Calculated properties

amorphous Si3N4 with 4.3 NH2 and 4.3 NH per nm², reaction Mo(CO)6 → Mo(CO)5* + CO at a full inhibitor layer of 2,2,6,6-tetramethyl-3,5-heptanedione (enol) (bound by Hthd + NH2* → C11H19O2* + NH3; 1.7 per nm²), less one molecule per cell,, 1.16 nm² cell
functional: r²SCAN+rVV10
remark: not checked against measurements; its edge-sharing tetrahedra may be unusually reactive; one patch of a glass that a learned potential made; the reference layer relaxed to a lower form; the slab has a lower form
transition-state energy (relative to the separated reactants): 0.57 eV
activation barrier (from the adsorbed state): 1.23 eV
shift of the transition-state energy by the inhibitor (inhibited less uninhibited surface, each at its best site): 0.03 eV
reaction energy (from the separated reactants to the adsorbed products): 0.25 eV
reaction energy (from the separated reactants to the separated products): 0.37 eV

pristine W(110), reaction [C7H5O]* + Hf(NMe2)4 → NMe2* + [C7H5O]Hf(NMe2)3* (Hf(NMe2)4 = tetrakis(dimethylamido)hafnium) at a full inhibitor layer of benzaldehyde (bound by benzaldehyde → C7H5O* + ½ H2; 2.0 per nm²), in-plane cell area 1.48 nm²
functional: rev-vdW-DF2//r²SCAN+rVV10
remark: not checked against measurements; an unconfirmed saddle
transition-state energy (relative to the separated reactants): 0.26 eV
activation barrier (from the adsorbed state): 0.94 eV

amorphous SiO2 with 4.1 OH/nm², reaction Mo(CO)6 → Mo(CO)5* + CO at a full inhibitor layer of HCOOH (bound by HCOOH + OH* → CHO2* + H2O; 4.1 per nm²), less one molecule per cell,, in-plane cell area 1.45 nm²
functional: ωB97M-V//r²SCAN+rVV10
remark: not checked against measurements; one patch of a glass that a learned potential made; the slab has a lower form
transition-state energy (relative to the separated reactants): 0.85 eV
activation barrier (from the adsorbed state): 1.81 eV
shift of the transition-state energy by the inhibitor (inhibited less uninhibited surface, each at its best site): 0.64 eV
reaction energy (from the separated reactants to the adsorbed products): 0.61 eV
reaction energy (from the separated reactants to the separated products): 0.74 eV

amorphous Al2O3 with 7.2 OH per nm², reaction [C5H7O2]* + MoOF4 → F* + [C5H7O2]MoOF3* at a full inhibitor layer of acetylacetone (enol) (bound by Hacac + OH* → C5H7O2* + H2O; 3.6 per nm²), less one molecule per cell,, 1.11 nm² cell
functional: r²SCAN+rVV10
remark: not checked against measurements; one patch of a glass that a learned potential made; the slab has a lower form
transition-state energy (relative to the separated reactants): 0.38 eV
activation barrier (from the adsorbed state): 1.66 eV
reaction energy (from the separated reactants to the adsorbed products): -0.24 eV

bare Ru(0001), reaction Ru(tmm)(CO)3 → Ru(tmm)(CO)2* + CO* (Ru(tmm)(CO)3 = tricarbonyl(trimethylenemethane)ruthenium) at a full inhibitor layer of methanethiol (bound by MeSH → CH3S* + ½ H2; 6.3 per nm²), 1.57 nm² cell
functional: rev-vdW-DF2//r²SCAN+rVV10
remark: not checked against measurements; from a constrained structure, not a true saddle; the inhibitors move aside, over an unknown barrier; the top may be a constrained point on the way into the layer
transition-state energy (relative to the separated reactants): 1.79 eV
shift of the transition-state energy by the inhibitor (inhibited less uninhibited surface, each at its best site): 5.13 eV

amorphous HfO2 with 6.7 OH/nm², reaction O-H* + Hf(NMe2)4 → O-Hf(NMe2)3* + HNMe2 (Hf(NMe2)4 = tetrakis(dimethylamido)hafnium) at a full inhibitor layer of bis(dimethylamino)dimethylsilane (bound by SiMe2(NMe2)2 + H* → SiC4H12N* + C2H7N; 1.7 per nm²), in-plane cell area 1.19 nm²
functional: HSE06-D3(BJ)//r²SCAN+rVV10
remark: not checked against measurements; includes a rearrangement of the surface; one patch of a glass that a learned potential made; the top may be a constrained point on the way into the layer
transition-state energy (relative to the separated reactants): 0.03 eV
shift of the transition-state energy by the inhibitor (inhibited less uninhibited surface, each at its best site): 2.08 eV

pristine Cu(111), reaction [C2H5O]* + Hf(NMe2)4 → NMe2* + [C2H5O]Hf(NMe2)3 (Hf(NMe2)4 = tetrakis(dimethylamido)hafnium) at a full inhibitor layer of ethanol (bound by EtOH → C2H5O* + ½ H2; 4.7 per nm²), in-plane cell area 1.48 nm²
functional: rev-vdW-DF2//r²SCAN+rVV10
remark: not checked against measurements; from a constrained structure, not a true saddle
transition-state energy (relative to the separated reactants): 0.11 eV
activation barrier (from the adsorbed state): 0.65 eV

amorphous TiO2 with 4.1 OH/nm², reaction [C4H9O3P]H* + Ru(EtCp)2 → [C4H9O3P]Ru(EtCp)* + EtCpH (Ru(EtCp)2 = bis(ethylcyclopentadienyl)ruthenium) at a full inhibitor layer of butylphosphonic acid (bound by BuPO3H2 + OH* → PC4H10O3* + H2O; 3.4 per nm²), in-plane cell area 1.46 nm²
functional: rev-vdW-DF2//r²SCAN+rVV10
remark: not checked against measurements; one patch of a glass that a learned potential made
transition-state energy (relative to the separated reactants): 1.91 eV
activation barrier (from the adsorbed state): 2.72 eV
reaction energy (from the separated reactants to the adsorbed products): 0.45 eV
reaction energy (from the separated reactants to the separated products): 1.78 eV